MACE-MPA-0+D3(BJ) (machine-learned potential) predicts that TiS5 (titanium sulfide) (Cmcm) has a lowest optical-branch frequency at the BZ center (negative for an imaginary mode) of -65.87 cm^-1.
DFT (PBEsol) gives RbLiBr2 (P4/nmm) a lowest optical-branch frequency at the BZ center (negative for an imaginary mode) of 29.16 cm^-1.
PET-MAD-S 1.6 (machine-learned potential) predicts that Ra2YMoO6 (Fm-3m) has a lowest optical-branch frequency at the BZ center (negative for an imaginary mode) of 94.22 cm^-1.
EAM (force field) gives TiPt2Cu intermetallic (P4/mmm) a lowest optical-branch frequency at the BZ center (negative for an imaginary mode) of 92.28 cm^-1.
DFT (PBEsol) predicts that MnNi4Ge (C2/m) has a lowest optical-branch frequency at the BZ center (negative for an imaginary mode) of 152.9 cm^-1.
PET-OMAD-S (machine-learned potential) predicts that SrCu2Sn intermetallic (P6_3/mmc) has a lowest optical-branch frequency at the BZ center (negative for an imaginary mode) of 40.81 cm^-1.
DFT (PBEsol) gives SrPdTe (strontium palladium telluride) (P-6m2) a lowest optical-branch frequency at the BZ center (negative for an imaginary mode) of 45.30 cm^-1.
DFT (PBEsol) gives BaGeOsO6 (P312) a lowest optical-branch frequency at the BZ center (negative for an imaginary mode) of 79.10 cm^-1.
DFT (PBEsol) gives HfZrAuAg intermetallic (P4mm) a lowest optical-branch frequency at the BZ center (negative for an imaginary mode) of 112.7 cm^-1.
DFT (PBEsol) gives PtNi3Al4 intermetallic (I4/mmm) a lowest optical-branch frequency at the BZ center (negative for an imaginary mode) of 103.0 cm^-1.
PET-OMat-S (machine-learned potential) predicts that CoAlGe (cobalt aluminum germanide) (P4/nmm) has a lowest optical-branch frequency at the BZ center (negative for an imaginary mode) of 134.5 cm^-1.
SevenNet-0+D3(BJ) (machine-learned potential) predicts that In3GaSe2S2 (Pm) has a lowest optical-branch frequency at the BZ center (negative for an imaginary mode) of 33.00 cm^-1.